VIr2O7 in P-1 was studied in r2SCAN+rVV10, where its density equals 8.76 g/cm³, its energy above competing phases equals 39 meV/atom, its cohesive energy equals 5.44 eV/atom and its states at Fermi level equals 0.33 per eV per atom. Zn5Ru4Sc3 in P-3m1 was studied in r²SCAN (remark: the magnetic order is undecided), where its largest atomic moment equals 0.18 μB, its magnetisation equals 0.03 T, its size of the spin polarisation at Fermi level equals 10 % and its lead of parallel spins over the best other order equals 1 meV per magnetic atom. Within r2SCAN+DMFT at 600 K with a fixed double counting, paramagnetic, Sn2Ru2Fe2NbZr in P-4m2 (double counting: fixed, bands: r2scan, kelvin: 600) is found to have a paramagnet's gap by DMFT of 0.0 eV, a paramagnet's largest lasting local moment along one axis by DMFT of 0.77 μB and a largest instantaneous local moment along one axis by DMFT of 1.80 μB. Within r²SCAN, AgCu3Ni2Ge2S8 in P2 is found to have a density of 4.55 g/cm³, a cohesive energy of 3.84 eV/atom and a states at Fermi level of 0.102 per eV per atom. MoZnO3 in R-3c was studied in r2SCAN+U, where its volume equals 11.2 Å³ per atom. RhNbF8 in C2/c was studied in r2SCAN+rVV10, where its energy of formation equals -2.68 eV per atom. CoZnO2 in I-42d was studied in r2SCAN+U, where its density equals 5.45 g/cm³ and its energy above competing phases equals 12 meV/atom. Within r²SCAN, Fe2V3C2 in I4/mmm is found to have a volume of 10.5 Å³ per atom. Within r2SCAN+rVV10, HfNiS3 in Cmcm is found to have a net moment of 0.00 μB per atom. RuCa4O6(11-20) surface in R-3c was studied in r²SCAN, where its surface energy equals 0.99 J/m². Within r²SCAN, KBa2BiFe4O10 in P63mc is found to have a volume of 15.9 Å³ per atom. NiLu2O5 in P2_12_12_1 was studied in r2SCAN+U, where its theoretical least direct gap equals 0.77 eV. Within r2SCAN+rVV10, Al2MoTe4 in P21/m is found to have a density of 4.77 g/cm³, an energy above competing phases of 54 meV/atom, a cohesive energy of 3.76 eV/atom and a states at Fermi level of 0.21 per eV per atom. Ru3YP4 in P2_1/m was studied in r2SCAN+rVV10, where its energy of formation equals -0.91 eV per atom. GaFe3O4F4 in Pm was studied in r2SCAN+U, where its gain of a spin spiral over the lowest collinear order equals 9.2 meV per magnetic atom, its twist of the spin spiral equals 316 ° per nm, its period of the spin spiral equals 11 Å and its angle from collinear of the spiral's nearest spins that turn equals 84 °. FeYSiH in P4/nmm was studied in r²SCAN, where its shear modulus equals 65 GPa and its Young's modulus equals 160 GPa. Within r2SCAN+rVV10, Ga2LaP3 in P3m1 is found to have a volume of 22.6 Å³ per atom. Within r²SCAN, NbV3S8 in Cm is found to have a largest atomic moment of 1.23 μB and a magnetisation of 0.20 T. Within r²SCAN, LaSc3Si3 in P21/c (remark: the magnetic order is undecided) is found to have a largest atomic moment of 0.23 μB, a magnetisation of 0.04 T, a size of the spin polarisation at Fermi level of 16 % and a lead of parallel spins over the best other order of 1 meV per magnetic atom. AlFe2YC in Cmcm was studied in r²SCAN, where its net moment equals 0.00 μB per atom. Within r2SCAN+rVV10, Y2GeTe4 in Cm is found to have a density of 5.55 g/cm³, an energy above competing phases of 23 meV/atom and a cohesive energy of 4.45 eV/atom. Pd7Cr3Ta2 in P-3m1 was studied in r²SCAN, where its energy of formation equals -0.20 eV per atom. Within r2SCAN+U, Al3MnLi3O7 in R3m is found to have a largest atomic moment of 3.70 μB, a magnetisation of 0.00 T and a lead of parallel spins over the best other order of -429 meV per magnetic atom. Within r²SCAN, GaAuCaO4 in R3m is found to have a largest atomic moment of 0.42 μB, a magnetisation of 0.00 T, a size of the spin polarisation at Fermi level of 0.00 % and a lead of parallel spins over the best other order of -11 meV per magnetic atom. Within r²SCAN, InAg2Ge in Cmmm is found to have a net moment of 0.00 μB per atom. Mo2Fe2GeSi in Pmc21 was studied in r²SCAN, where its bulk modulus equals 197 GPa. Al2Co2S5 in I-4 was studied in r2SCAN+rVV10, where its energy of formation equals -0.90 eV per atom. GeSiS in P6_3/mmc was studied in r2SCAN+rVV10, where its energy of formation equals -0.19 eV per atom. MoIrO5 in P-1 was studied in r2SCAN+rVV10, where its largest atomic moment equals 0.40 μB, its magnetisation equals 0.15 T, its size of the spin polarisation at Fermi level equals 68 % and its lead of parallel spins over the best other order equals 7 meV per magnetic atom. TiPb2O6 in P6_3/mmc was studied in r2SCAN+rVV10, where its density equals 7.59 g/cm³, its energy above competing phases equals 272 meV/atom and its cohesive energy equals 4.68 eV/atom. Within r²SCAN, Sr3ZnTcO6 in R-3c is found to have a largest atomic moment of 1.66 μB, a magnetisation of 0.00 T and a lead of parallel spins over the best other order of -29 meV per magnetic atom. GdFeO3-type ZrBaS3 was studied in a fit to the RPA's screening (on r2SCAN's bands), where its inverse range of the screening equals 1.26 Å⁻¹.